Computed values

ReSSe, atomically thin sheet by PW91 → average DOS within approximately ±0.2 eV of the Fermi level 0.787 states/eV per atom
CdLa2P2Te (P-6m2) by PET-OMat-S (machine-learned potential) → C$_{11}$ 59.80 GPa, C$_{12}$ 32.70 GPa, C$_{13}$ 32.84 GPa, C$_{33}$ 82.46 GPa, C$_{44}$ -0.71 GPa
Ag$_{3}$GeLa$_{3}$Si$_{2}$ (P-6), -1% biaxial strain in the (0001) plane by PET-OMAD-S (machine-learned potential) → strain energy per atom 1.085 meV per atom, average in-plane stress (σ$_{xx}$ + σ$_{yy}$)/2 (tensile > 0) -0.833 GPa
Cr$_{5}$I$_{4}$P$_{4}$ (P3m1), +3% biaxial strain in the (0001) plane by revPBE → average DOS within approximately ±0.4 eV of the Fermi level 0.298 states/eV per atom, spin polarization near the Fermi level 47.08 %, largest local spin magnetic moment μ$_{spin}$ 2.889 μ_B
AsFeOsSb$_{3}$ (Pm) by SevenNet-l3i5 (machine-learned potential) → bulk modulus B$_{0}$ 112 GPa
CO$_{2}$ (P6$_{2}$22) by HSE06@PBE → calculated bandgap energy 8.7 eV
Ba$_{2}$O$_{6}$TaTi (P4/mmm), -3% biaxial strain in the (001) plane by PBE+rVV10L → calculated bandgap energy 0.0 eV
ScV2N2I (P-6m2) by GGA-PBEsol → ΔH$_{f}$ -0.9 eV atom⁻¹
Bi$_{2}$GaTl (P4/mmm) by PET-OMAD-S (machine-learned potential) → C$_{44}$ 11.36 GPa, Poisson's ratio (Voigt–Reuss–Hill average) 0.401, isotropic aggregate V$_{P}$ 2.360 km s⁻¹, aggregate shear-wave velocity V$_{S}$ 0.959 km s⁻¹, θ$_{D}$ from the mean sound velocity 106.9 K
GePt$_{2}$Si (Pmc2$_{1}$), -3% biaxial strain in the (001) plane by r²SCAN → longest Pt bond length in the first coordination shell 3.065 Å, out-of-plane strain normal to (001) 3.734 %
LaHg (Pm-3m), on the lattice of LaZn by GGA-PBEsol → mean NN distance 3.194 Å, average distance from the Hg site to its 8 nearest neighbors 3.194 Å
Co3ZnC (Pm-3m) by GGA-PBEsol → mean atomic volume 10 A^3/atom
NiW (P4/mmm) by GGA-PBEsol → average DOS within approximately ±0.2 eV of the Fermi level 0.907 states/eV per atom, mean magnitude of the group velocity on the Fermi surface 4.220 10⁵ m/s
B$_{2}$NP (R3m), -2.4% biaxial strain in the (0001) plane by GFN1-xTB (tight binding) → strain energy per atom 16.33 meV per atom, average in-plane stress (σ$_{xx}$ + σ$_{yy}$)/2 (tensile > 0) -12.80 GPa
spinel Al$_{2}$CdSe$_{4}$ by r²SCAN → VRH shear modulus G 28.98 GPa, E$_{VRH}$ 76.64 GPa, C$_{11}$ 90.45 GPa, C$_{12}$ 62.56 GPa, C$_{44}$ 47.07 GPa
Mo$_{3}$Ru$_{5}$ (Pmm2), -3% biaxial strain in the (001) plane by PET-OMat-S (machine-learned potential) → strain energy per atom 37.79 meV per atom, average in-plane stress (σ$_{xx}$ + σ$_{yy}$)/2 (tensile > 0) -14.67 GPa
Ge$_{3}$N$_{8}$Si$_{3}$ (P-6) by HSE06@PBE → calculated bandgap energy 4.5 eV
AlO$_{6}$Pr$_{2}$Ti (R-3), +0.5% uniaxial strain along [0001] by GGA-PBE → net magnetic moment μ 0.5 Bohr magnetons per atom
AlFeLa$_{2}$O$_{6}$ (P4/mmm) by GGA-PBE (remark: doubtful) → largest local spin magnetic moment μ$_{spin}$ 2.131 μ_B
AgLaO$_{2}$ (R-3m), -2% uniaxial strain along [0001] by GGA-PBE → calculated bandgap energy 2.9 eV
In$_{2}$MnSnTe$_{4}$ (I-42m), +1.6% biaxial strain in the (001) plane, other dimensions held by GGA-PBE → largest local spin magnetic moment μ$_{spin}$ 3.969 μ_B
Mn3O4 (I41/amd), -2.25% uniaxial strain along [001] by MACE-MPA-0 (machine-learned potential) (remark: not the ground state) → strain energy per atom 1.351 meV per atom, longitudinal stress in uniaxial tension (+) or compression (−) -1.575 GPa
GeC, sheet, +0.8% uniaxial strain along a shortest lattice vector by PBE+D3 → strain energy per atom 1.297 meV per atom, uniaxial stress (tension positive) 1.139 N/m
FePtNi6 (Cmcm) by GGA-PBEsol → average DOS within approximately ±0.4 eV of the Fermi level 1.169 states/eV per atom, spin polarization near the Fermi level -52.15 %, largest local spin magnetic moment μ$_{spin}$ 2.860 μ_B